Calculated properties

r²SCAN predicts that the (110) VMnFeCo surface (F$\bar{4}$3m, No. 216) (4.0 Å thick) (remark: doubtful) has a magnetic moment per atom of 1.25 μB per atom.
r²SCAN gives Ba$_{4}$Ag$_{4}$ZnCoO$_{4}$Se$_{4}$ (Cmmm, No. 65) a magnetic moment per atom of 0.17 μB per atom.
PBEsol gives RhPtNi2 (I-4m2) a magnetic moment per atom of 0.35 μB per atom.
PBEsol gives the (010) CaMnF$_{6}$ surface (C2/m, No. 12) (11.4 Å thick) a magnetic moment per atom of 0.38 μB per atom.
HSE06 gives an isolated sheet of Mn$_{2}$NiO$_{8}$ (P$\bar{3}$, No. 147) (1L) a magnetic moment per atom of 0.18 μB per atom.
r²SCAN gives Fe6CoNi (P4/mmm) a magnetic moment per atom of 2.38 μB per atom.
PBEsol gives the (001) surface of Ti2Cr2C3 (C2/m) (9.6 Å film) a magnetic moment per atom of 0.22 μB per atom.
HSE06 predicts that U$_{2}$Rh$_{2}$In (P4/mbm, No. 127) has a magnetic moment per atom of 0.82 μB per atom.
HISS gives the (11$\bar{2}$0) FrCrSe$_{2}$ surface (R$\bar{3}$m, No. 166) (7.7 Å thick) a magnetic moment per atom of 0.75 μB per atom.
PBEsol predicts that Ir$_{8}$Rh$_{2}$Co (C2/m, No. 12) has a magnetic moment per atom of 0.05 μB per atom.
LDA gives SrFeO2Cl (C2/m) (remark: not the ground state) a magnetic moment per atom of 0.86 μB per atom.
LDA (VWN) gives Ta$_{2}$MnFe (Fm$\bar{3}$m, No. 225) a magnetic moment per atom of 0.19 μB per atom.
PBEsol gives Co2PtNiAl2 (P4mm) a magnetic moment per atom of 0.23 μB per atom.
LAK predicts that Fe6GaGe (Fm-3m) has a magnetic moment per atom of 1.94 μB per atom.
r²SCAN gives the (110) IrCo$_{2}$Ga surface (F$\bar{4}$3m, No. 216) (6.2 Å thick) a magnetic moment per atom of 1.06 μB per atom.
r2SCAN+rVV10 gives the (110) Co$_{2}$ZnAl$_{3}$ surface (P4/mmm, No. 123) (8.1 Å thick) a magnetic moment per atom of 0.26 μB per atom.
r²SCAN predicts that the (10$\bar{1}$0) FeCo$_{4}$Pt surface (P6/mmm, No. 191) (10.4 Å thick) has a magnetic moment per atom of 1.83 μB per atom.
PBEsol predicts that VCo5 (Cmmm) (remark: doubtful) has a magnetic moment per atom of 0.79 μB per atom.
HISS gives a slab model of the (10$\bar{1}$0) surface of RuCoCu (roughly 9 Å in thickness, outermost Cu sites occupied by Pt) a magnetic moment per atom of 1.17 μB per atom.
HSE06 gives perovskite neodymium scandate a magnetic moment per atom of 0.60 μB per atom.
r2SCAN+rVV10 gives HfVO$_{4}$ (C2/m, No. 12) a magnetic moment per atom of 0.17 μB per atom.
HISS predicts that a slab model of the (001) surface of Co$_{2}$Pt (roughly 11 angstroms thick) (remark: doubtful: the run may have ended in a false, metastable or unconverged electronic or spin state) has a magnetic moment per atom of 1.46 μB per atom.
BLYP gives LaTiMnB$_{2}$ (F222, No. 22) a magnetic moment per atom of 0.27 μB per atom.
r²SCAN gives BaSr$_{2}$Mn$_{2}$Si$_{4}$O$_{14}$ (C2, No. 5) a magnetic moment per atom of 0.35 μB per atom.
r²SCAN predicts that EuCuGa$_{3}$ (I4mm, No. 107) (remark: not the ground state) has a magnetic moment per atom of 1.37 μB per atom.
BLYP gives the (110) FeRhPd surface (P4/nmm, No. 129) (3.8 Å thick) (remark: doubtful) a magnetic moment per atom of 1.33 μB per atom.
PBEsol predicts that the (010) CoPt$_{3}$Ni$_{3}$ surface (Imm2, No. 44) (7.2 Å thick) has a magnetic moment per atom of 0.73 μB per atom.
r²SCAN predicts that MnFe$_{2}$Co$_{3}$Ni$_{4}$ (Pmm2, No. 25) has a magnetic moment per atom of 1.80 μB per atom.
vdW-DF2 predicts that NiC4N2H8O4 (C2/m) has a magnetic moment per atom of 0.11 μB per atom.
optPBE-vdW predicts that the (11$\bar{2}$0) Cs$_{2}$NaFeH$_{6}$ surface (P$\bar{3}$m1, No. 164) (12.3 Å thick) has a magnetic moment per atom of 0.10 μB per atom.
HSE06 predicts that MnFe$_{3}$Co$_{10}$ (Pm, No. 6) has a magnetic moment per atom of 2.16 μB per atom.
PBEsol gives a slab model of the (11$\bar{2}$0) surface of LaFe$_{2}$Si (ca. 8 Å thick, in the ordered crystal's own setting) a magnetic moment per atom of 0.66 μB per atom.